{"compound": "Sc2Ge5", "space_group": "Pmmn", "method": "PET-MAD, harmonic, on a structure that the potential relaxed and DFT didn't", "lowest Γ-point optical phonon frequency from a machine-learned potential (negative if imaginary) [1/cm]": 46, "ω_max(Γ) (MLIP, no LO-TO splitting) [1/cm]": 261, "phonon ω_min over cell-doubling q (ML potential, < 0 if imaginary) [1/cm]": 28, "largest imaginary phonon frequency from a machine-learning potential (given as negative, 0 if none) [1/cm]": 0, "upper limit of the phonon spectrum predicted by an ML potential [1/cm]": 273, "MLIP-predicted mean phonon wavenumber [1/cm]": 161}
{"compound": "cubic BaN4Ti2Zn", "space_group": "P213", "method": "PET-MAD, harmonic, on a structure that the potential relaxed and DFT didn't", "lowest Γ-point optical phonon frequency from a machine-learned potential (negative if imaginary) [1/cm]": 86, "ω_max(Γ) (MLIP, no LO-TO splitting) [1/cm]": 913, "phonon ω_min over cell-doubling q (ML potential, < 0 if imaginary) [1/cm]": 64, "largest imaginary phonon frequency from a machine-learning potential (given as negative, 0 if none) [1/cm]": 0, "upper limit of the phonon spectrum predicted by an ML potential [1/cm]": 939, "MLIP-predicted mean phonon wavenumber [1/cm]": 352}
{"compound": "trigonal Cu2Ge2Zn", "space_group": "P3m1", "method": "PET-MAD, harmonic, on a structure that the potential relaxed and DFT didn't", "lowest Γ-point optical phonon frequency from a machine-learned potential (negative if imaginary) [1/cm]": 8, "ω_max(Γ) (MLIP, no LO-TO splitting) [1/cm]": 285, "phonon ω_min over cell-doubling q (ML potential, < 0 if imaginary) [1/cm]": 4, "largest imaginary phonon frequency from a machine-learning potential (given as negative, 0 if none) [1/cm]": 0, "upper limit of the phonon spectrum predicted by an ML potential [1/cm]": 285, "MLIP-predicted mean phonon wavenumber [1/cm]": 165}
{"compound": "tetragonal AuHfInO5", "space_group": "P4212", "method": "PET-MAD, harmonic, on a structure that the potential relaxed and DFT didn't", "lowest Γ-point optical phonon frequency from a machine-learned potential (negative if imaginary) [1/cm]": 57, "ω_max(Γ) (MLIP, no LO-TO splitting) [1/cm]": 727, "phonon ω_min over cell-doubling q (ML potential, < 0 if imaginary) [1/cm]": -44, "largest imaginary phonon frequency from a machine-learning potential (given as negative, 0 if none) [1/cm]": -44, "upper limit of the phonon spectrum predicted by an ML potential [1/cm]": 736}
{"compound": "monoclinic MnMoSb2", "space_group": "P21/m", "method": "PET-OMat, harmonic, on a structure that the potential relaxed and DFT didn't", "lowest Γ-point optical phonon frequency from a machine-learned potential (negative if imaginary) [1/cm]": 89, "ω_max(Γ) (MLIP, no LO-TO splitting) [1/cm]": 227, "phonon ω_min over cell-doubling q (ML potential, < 0 if imaginary) [1/cm]": 37, "largest imaginary phonon frequency from a machine-learning potential (given as negative, 0 if none) [1/cm]": 0, "upper limit of the phonon spectrum predicted by an ML potential [1/cm]": 230, "MLIP-predicted mean phonon wavenumber [1/cm]": 147}
{"compound": "trigonal Bi3Pd5Sc2", "space_group": "P3m1", "method": "PET-MAD, harmonic, on a structure that the potential relaxed and DFT didn't", "lowest Γ-point optical phonon frequency from a machine-learned potential (negative if imaginary) [1/cm]": 5, "ω_max(Γ) (MLIP, no LO-TO splitting) [1/cm]": 220, "phonon ω_min over cell-doubling q (ML potential, < 0 if imaginary) [1/cm]": -78, "largest imaginary phonon frequency from a machine-learning potential (given as negative, 0 if none) [1/cm]": -78, "upper limit of the phonon spectrum predicted by an ML potential [1/cm]": 229}
{"compound": "trigonal Bi3Pd3Y", "space_group": "P3m1", "method": "PET-MAD, harmonic, on a structure that the potential relaxed and DFT didn't", "lowest Γ-point optical phonon frequency from a machine-learned potential (negative if imaginary) [1/cm]": 5, "ω_max(Γ) (MLIP, no LO-TO splitting) [1/cm]": 224, "phonon ω_min over cell-doubling q (ML potential, < 0 if imaginary) [1/cm]": -33, "largest imaginary phonon frequency from a machine-learning potential (given as negative, 0 if none) [1/cm]": -33, "upper limit of the phonon spectrum predicted by an ML potential [1/cm]": 224}
{"compound": "monoclinic F7Ni2Y", "space_group": "P21", "method": "PET-OMat, harmonic, on a structure that the potential relaxed and DFT didn't", "lowest Γ-point optical phonon frequency from a machine-learned potential (negative if imaginary) [1/cm]": 31, "ω_max(Γ) (MLIP, no LO-TO splitting) [1/cm]": 515, "phonon ω_min over cell-doubling q (ML potential, < 0 if imaginary) [1/cm]": 16, "largest imaginary phonon frequency from a machine-learning potential (given as negative, 0 if none) [1/cm]": 0, "upper limit of the phonon spectrum predicted by an ML potential [1/cm]": 541, "MLIP-predicted mean phonon wavenumber [1/cm]": 268}
{"compound": "monoclinic Al5Au2Mg3", "space_group": "C2/c", "method": "PET-MAD, harmonic, on a structure that the potential relaxed and DFT didn't", "lowest Γ-point optical phonon frequency from a machine-learned potential (negative if imaginary) [1/cm]": 53, "ω_max(Γ) (MLIP, no LO-TO splitting) [1/cm]": 372, "phonon ω_min over cell-doubling q (ML potential, < 0 if imaginary) [1/cm]": 37, "largest imaginary phonon frequency from a machine-learning potential (given as negative, 0 if none) [1/cm]": 0, "upper limit of the phonon spectrum predicted by an ML potential [1/cm]": 376, "MLIP-predicted mean phonon wavenumber [1/cm]": 211}
{"compound": "Ba3FeWN5", "space_group": "Pnma", "method": "PET-OMat, harmonic, on a structure that the potential relaxed and DFT didn't", "lowest Γ-point optical phonon frequency from a machine-learned potential (negative if imaginary) [1/cm]": 22, "ω_max(Γ) (MLIP, no LO-TO splitting) [1/cm]": 877, "phonon ω_min over cell-doubling q (ML potential, < 0 if imaginary) [1/cm]": 15, "largest imaginary phonon frequency from a machine-learning potential (given as negative, 0 if none) [1/cm]": 0, "upper limit of the phonon spectrum predicted by an ML potential [1/cm]": 877, "MLIP-predicted mean phonon wavenumber [1/cm]": 288}
{"compound": "orthorhombic CrFeTe5", "space_group": "Pnnm", "method": "PET-OMat, harmonic, on a structure that the potential relaxed and DFT didn't", "lowest Γ-point optical phonon frequency from a machine-learned potential (negative if imaginary) [1/cm]": 11, "ω_max(Γ) (MLIP, no LO-TO splitting) [1/cm]": 258, "phonon ω_min over cell-doubling q (ML potential, < 0 if imaginary) [1/cm]": 7, "largest imaginary phonon frequency from a machine-learning potential (given as negative, 0 if none) [1/cm]": 0, "upper limit of the phonon spectrum predicted by an ML potential [1/cm]": 258, "MLIP-predicted mean phonon wavenumber [1/cm]": 142}
{"compound": "monoclinic Ag3PtSbTe4", "space_group": "P21/c", "method": "PET-MAD, harmonic, on a structure that the potential relaxed and DFT didn't", "lowest Γ-point optical phonon frequency from a machine-learned potential (negative if imaginary) [1/cm]": 9, "ω_max(Γ) (MLIP, no LO-TO splitting) [1/cm]": 177, "phonon ω_min over cell-doubling q (ML potential, < 0 if imaginary) [1/cm]": -5, "upper limit of the phonon spectrum predicted by an ML potential [1/cm]": 177}
{"compound": "monoclinic In2SnTi", "space_group": "P2/m", "method": "PET-OMat, harmonic, on a structure that the potential relaxed and DFT didn't", "lowest Γ-point optical phonon frequency from a machine-learned potential (negative if imaginary) [1/cm]": 25, "ω_max(Γ) (MLIP, no LO-TO splitting) [1/cm]": 231, "phonon ω_min over cell-doubling q (ML potential, < 0 if imaginary) [1/cm]": 13, "largest imaginary phonon frequency from a machine-learning potential (given as negative, 0 if none) [1/cm]": 0, "upper limit of the phonon spectrum predicted by an ML potential [1/cm]": 256, "MLIP-predicted mean phonon wavenumber [1/cm]": 118}
{"compound": "hexagonal Ge4Rh2Sr", "space_group": "P63/mmc", "method": "PET-MAD, harmonic, on a structure that the potential relaxed and DFT didn't", "lowest Γ-point optical phonon frequency from a machine-learned potential (negative if imaginary) [1/cm]": 36, "ω_max(Γ) (MLIP, no LO-TO splitting) [1/cm]": 213, "phonon ω_min over cell-doubling q (ML potential, < 0 if imaginary) [1/cm]": 21, "largest imaginary phonon frequency from a machine-learning potential (given as negative, 0 if none) [1/cm]": 0, "upper limit of the phonon spectrum predicted by an ML potential [1/cm]": 222, "MLIP-predicted mean phonon wavenumber [1/cm]": 144}
{"compound": "orthorhombic O5TiZn4", "space_group": "Cmc21", "method": "PET-MAD, harmonic, on a structure that the potential relaxed and DFT didn't", "lowest Γ-point optical phonon frequency from a machine-learned potential (negative if imaginary) [1/cm]": -100, "ω_max(Γ) (MLIP, no LO-TO splitting) [1/cm]": 726, "phonon ω_min over cell-doubling q (ML potential, < 0 if imaginary) [1/cm]": -100, "largest imaginary phonon frequency from a machine-learning potential (given as negative, 0 if none) [1/cm]": -100, "upper limit of the phonon spectrum predicted by an ML potential [1/cm]": 751}
{"compound": "LaLu2N3", "space_group": "R-3m", "method": "PET-MAD, harmonic, on a structure that the potential relaxed and DFT didn't", "lowest Γ-point optical phonon frequency from a machine-learned potential (negative if imaginary) [1/cm]": 56, "ω_max(Γ) (MLIP, no LO-TO splitting) [1/cm]": 576, "phonon ω_min over cell-doubling q (ML potential, < 0 if imaginary) [1/cm]": 26, "largest imaginary phonon frequency from a machine-learning potential (given as negative, 0 if none) [1/cm]": 0, "upper limit of the phonon spectrum predicted by an ML potential [1/cm]": 576, "MLIP-predicted mean phonon wavenumber [1/cm]": 274}